DFT results

1. Ni3Nd4O8(105) surface (I4/mmm), a half-occupied layer of Nd2O termination above Ni: r²SCAN+U (remark: 4f levels left out) occupied surface-state level above the bulk VBM 0.57 eV, directionally averaged tensile surface stress 1.0 N/m
2. 2H-molybdenum disulfide, F-on-S substitution next to a W-on-Mo substitution: r2SCAN lowest total energy found for defects 3.98 Å apart minus that of the nearest pair in the +1 charge state -0.07 eV, lowest total energy found for defects 4.61 Å apart minus that of the nearest pair in the +1 charge state -0.06 eV, lowest total energy found for defects 5.08 Å apart minus that of the nearest pair in the +1 charge state -0.05 eV
3. PuNBr (P4/nmm): r²SCAN+rVV10 net magnetisation M of the isolated layer 4 μB per formula unit, layer thickness z_max − z_min from atomic coordinates 5.64 Å, bulk interlayer spacing 7.97 Å, minimum interatomic separation between neighbouring layers 3.67 Å
4. AlInCu2S4 (I-4), Co-on-Cu substitution, 2a site at (0, 0, 0): HSE06 trap level E_t − E_v (+1/0) 1.30 eV, trap depth E_c − E_t (+1/0) 0.77 eV
5. sodium yttrium oxide(001) surface (C2/c), O termination above NaY: r2SCAN occupied surface-state level above the bulk VBM 0.45 eV, depth of empty surface states below the conduction band minimum 1.05 eV, directionally averaged tensile surface stress 1.5 N/m
6. huntite (CaMg3C4O12), (10-11) face, O termination above O and Mg, from the bulk band edges: HSE06 conduction band minimum below the vacuum level 1.1 eV
7. NbS4(10-1) surface (C2/c), S termination above 2 S and S, from the bulk band edges: HSE06 conduction band minimum below the vacuum level 3.6 eV
8. AlAgSeS (Cc), F-on-S substitution, in the growth environment that most promotes this defect: r²SCAN with HSE06 band edges formation energy (charge +1, Fermi level at VBM) 0.28 eV, formation energy (charge 0, Fermi level at VBM) 2.63 eV, formation energy (charge -1, Fermi level at VBM) 4.06 eV
9. wurtzite aluminum nitride, Cl_i migration, q=+1: HSE06 (remark: this method missed its lab check) three-dimensional diffusion barrier 1.54 eV
10. BeCdSe2 (Pna21), Li-on-Be substitution: r²SCAN with HSE06 band edges (remark: further charges may be stable) number of unpaired electrons in the 0 charge state 1, number of unpaired electrons in the -1 charge state 0.00
11. Ga2Ca5Sb6(010) surface (Pbam), Sb termination above Ga, from the bulk band edges: HSE06 ionisation energy 3.7 eV
12. Ca2BaSi3O9(100) surface (P-1), O termination above O and O: r2SCAN calculated band gap energy at the crystal face 5.06 eV